DFT results

r2SCAN meta-GGA gives Mo2V in C2/m an electronic density of states at the Fermi level N(EF) of 0.54 per eV per atom. r2SCAN meta-GGA gives LaY4Ag5 in P4/mmm an electronic density of states at the Fermi level N(EF) of 0.62 per eV per atom.